Calculated properties

We ran r²SCAN on Li$_4$Cu$_3$Mn$_5$O$_{16}$ (space group Cm) (remark: the magnetic order is undecided) and found that its magnetic moment per atom is 0.07 μB/atom.